Calculated properties

When Al₂Ga₂InAs₅ (#119) (+3% uniaxial strain along [110]) is calculated with GFN1-xTB (tight binding), the V/N is 23.6 Å^3/atom.

We ran MN15 on NaCaAs (F-43m) and found that its computed bandgap energy is 3.25 eV.